{"formula": "Zr4RuN2", "sg": "#63", "case": "point defect S_{N}, substitution level 1/8", "xc": "DFT-PBEsol", "remark": "doubtful: it relaxed to a cell whose proportions differ from the given one's by over 8%", "D(E) averaged from about 0.4 eV below to about 0.4 eV above E_F [states/eV per atom]": 0.516}
{"formula": "PbGeI4", "sg": "C2/m", "case": "sheet, 2 layers", "xc": "DFT (LDA)", "m_e* [m0]": 0.23}
{"formula": "La4In2O", "sg": "#139", "case": "neutral point defect V_{La} (next to 2 O), calculated in a cell of 35 atoms", "xc": "DFT-HSE06", "D(E) averaged from about 0.4 eV below to about 0.4 eV above E_F [states/eV per atom]": 0.570}
{"formula": "Nb4Ru5Ir", "sg": "P-1", "case": "neutral Nb vacancy (9-fold site), 30-atom cell", "xc": "DFT-HSE06", "D(E) averaged from about 0.4 eV below to about 0.4 eV above E_F [states/eV per atom]": 0.503}
{"formula": "Pt2BiSb", "sg": "#187", "xc": "vdW-DF-C09", "D(E) averaged from about 0.4 eV below to about 0.4 eV above E_F [states/eV per atom]": 0.504}
{"formula": "Ti2Sn3Se10", "sg": "P-1", "case": "Bi substituting for Se (site 2 of 5), 1 in 20", "xc": "rVV10", "remark": "doubtful: a label or description may not fit the structure that was computed", "⟨d⟩ from the doped site to its 3 NNs [Å]": 2.847}
{"formula": "Ta3GaN", "sg": "#63", "xc": "DFT (LDA)", "remark": "doubtful: it includes the strain energy of another functional's geometry", "ΔE_f [eV/atom]": -0.82}
{"formula": "MgScZr2", "case": "(110) film, about 9 Å thick", "xc": "DFT-r2SCAN", "work function [eV]": 3.61}
{"formula": "Pd5Zn2Si", "sg": "#55", "xc": "DFT-PBEsol", "bulk modulus [GPa]": 182}
{"formula": "BaZrO3", "sg": "#167", "case": "(10-10)-oriented surface, d_slab = 6.8 Å", "xc": "PET-OMAD-S (machine-learned potential)", "surface energy per unit area [J/m^2]": 1.28}
{"formula": "YScAgIn", "sg": "#216", "xc": "DFT-PBEsol", "D(E) averaged from about 0.4 eV below to about 0.4 eV above E_F [states/eV per atom]": 0.871}
{"formula": "SrCaInN", "sg": "#63", "xc": "DFT-PBEsol", "remark": "without LO-TO splitting", "highest Γ-point phonon frequency [cm^-1]": 434}